DFT results

anatase titanium dioxide (+1.5% (001) biaxial strain) was studied in GGA-PBEsol, where its total energy per atom referenced to zero strain equals 4.468 meV atom⁻¹ and its mean biaxial stress (tension positive) equals 4.359 GPa.
tetragonal Pb2AlTaO6 [P4/mmm] ([001]–[110] shear strain: +3%) was studied in PET-OMat-S+D3(BJ) (machine-learned potential), where its total energy per atom referenced to zero strain equals 3.784 meV atom⁻¹ and its σ_shear equals 3.267 GPa.
2H-zinc sulfide (uniaxial strain ∥ [0001]: +1.5%) was studied in GGA-PBEsol, where its total energy per atom referenced to zero strain equals 1.540 meV atom⁻¹ and its uniaxial normal stress (compression negative) equals 1.909 GPa.
indium arsenide (InAs) (uniaxial strain ∥ [111]: -1%) was studied in PET-MAD-S 1.6+D3(BJ) (machine-learned potential), where its total energy per atom referenced to zero strain equals 0.674 meV atom⁻¹ and its uniaxial normal stress (compression negative) equals -0.795 GPa.
Within GFN1-xTB (tight binding), cubic Ti5SiN8 [F-43m] (-2% (001) biaxial strain) is found to have a total energy per atom referenced to zero strain of 6.725 meV atom⁻¹ and a mean biaxial stress (tension positive) of -6.091 GPa.
Within MACE-MPA-0 (machine-learned potential), monoclinic Ta2NbN3 [Cm] (-0.8% (001) biaxial strain) is found to have a total energy per atom referenced to zero strain of 2.626 meV atom⁻¹ and a mean biaxial stress (tension positive) of -4.878 GPa.
Within MACE-MPA-0 (machine-learned potential), orthorhombic Fe3Co3Pt2 [Pmmm] (uniaxial strain ∥ [100]: +0.75%) is found to have a total energy per atom referenced to zero strain of 0.249 meV atom⁻¹ and a uniaxial normal stress (compression negative) of 0.843 GPa.
trigonal SiGe [P3m1] (uniaxial strain ∥ [0001]: +2%) was studied in PET-OMAD-S (machine-learned potential), where its total energy per atom referenced to zero strain equals 3.601 meV atom⁻¹ and its uniaxial normal stress (compression negative) equals 2.665 GPa.
A two-dimensional crystal of GeBi2Te4 (under an in-plane biaxial strain of +3%) was studied in GGA-PBE, where its total energy per atom referenced to zero strain equals 11.76 meV atom⁻¹ and its average in-plane stress σ_2D (+ tensile, − compressive) equals 2.603 N/m.
cubic Co3Au [Pm-3m] (uniaxial strain ∥ [111]: +1.5%) was studied in EAM (force field), where its total energy per atom referenced to zero strain equals 1.828 meV atom⁻¹ and its uniaxial normal stress (compression negative) equals 3.104 GPa.
tetragonal Ba2NbSnO6 [P4/mmm] (+1.5% (001) biaxial strain) was studied in MACE-MPA-0 (machine-learned potential), where its total energy per atom referenced to zero strain equals 4.987 meV atom⁻¹ and its mean biaxial stress (tension positive) equals 3.502 GPa.
cubic Sr2HfTiO6 [Fm-3m] (+1% (001) biaxial strain) was studied in PET-OMAD-S (machine-learned potential), where its total energy per atom referenced to zero strain equals 2.879 meV atom⁻¹ and its mean biaxial stress (tension positive) equals 3.560 GPa.
Within MACE-MPA-0 (machine-learned potential), orthorhombic PtNiSi2 [Pmn21] (biaxially strained by +4.5% in the (010) plane, cell otherwise fixed) is found to have a total energy per atom referenced to zero strain of 51.62 meV atom⁻¹ and a mean biaxial stress (tension positive) of 11.67 GPa.
A two-dimensional crystal of germanium selenide (GeSe) (uniaxial strain of +1.6% in the sheet plane, transverse to the shortest primitive vector, no Poisson relaxation) was studied in GGA-PBE, where its total energy per atom referenced to zero strain equals 1.550 meV atom⁻¹ and its uniaxial stress (tension positive) equals 0.515 N/m.
Within r²SCAN, cubic tin telluride (uniaxial strain ∥ [110]: +2.4%) is found to have a total energy per atom referenced to zero strain of 2.850 meV atom⁻¹ and a uniaxial normal stress (compression negative) of 1.152 GPa.
orthorhombic tin monoxide (SnO) [Pmn21] (uniaxial strain ∥ [001]: +1%) was studied in PBEsol+D3(BJ) (remark: doubtful: it relaxed to a cell whose proportions differ from the given one's by over 8%), where its total energy per atom referenced to zero strain equals 0.232 meV atom⁻¹ and its uniaxial normal stress (compression negative) equals 0.425 GPa.